First-principles data

Q: What does DFT (PBEsol) give for Sr2CuO2Cl2 (I4/mmm)?
A: The energy of formation is -2.18 eV/atom.

Task: estimate the MS2 result for La2LuScO6 (P-6m2).
Answer: hole mass (harmonic mean over directions) 1.681 m_e